Calculated properties

Within r2SCAN meta-GGA, Y6RhP2S3 in C2/m, no. 12 is found to have a bulk elastic modulus of 88 GPa.
Within r2SCAN meta-GGA, CaAlSiH in P3m1, no. 156 is found to have an elastic constant C11 of 158 GPa, an elastic constant C12 of 49.7 GPa, an elastic constant C13 of 23.5 GPa, an elastic constant C33 of 68.7 GPa, an elastic constant C44 of 38.9 GPa and an elastic constant C14 of -13.0 GPa.
Within HSE06 hybrid DFT, HfSnO4 in I4_1md, no. 109 is found to have a calculated min. direct gap of 4.06 eV, a calculated electronic band gap E_g with SOC included of 4.07 eV and a calculated minimum direct band gap with spin-orbit coupling of 4.07 eV.
Within r2SCAN+rVV10, Mn2CrTe4 in Imma is found to have a mean atoms-in-molecules (AIM) charge on Mn of 0.96 e, a mean atoms-in-molecules (AIM) charge on Cr of 0.98 e and a mean atoms-in-molecules (AIM) charge on Te of -0.73 e.
MgAg2ZnGa2 in P2_1/m, no. 11 was studied in r2SCAN meta-GGA, where its CIE L* equals 87, its a* equals -1, its colour coordinate b* equals -1 and its CIELAB chroma C* equals 2.
Na2CaZnAs2 in Pmc2_1, no. 26 was studied in r2SCAN meta-GGA, where its Ca-site V_zz equals 1.27 ×10²¹ V/m², its calcium electric field gradient (EFG) asymmetry parameter equals 0.26, its Ca quadrupolar coupling magnitude equals 1.26 MHz, its highest pure quadrupole resonance frequency of calcium equals 0.267 MHz, its Zn-site V_zz equals -3.09 ×10²¹ V/m² and its zinc electric field gradient (EFG) asymmetry parameter equals 0.85.
Sb3TeCl7 in Cm, no. 8 was studied in r2SCAN+rVV10, where its ΔE_f equals -0.88 eV per atom.
Within r2SCAN+rVV10, YAlTe2 in Pm, no. 6 is found to have a bulk elastic modulus of 56 GPa.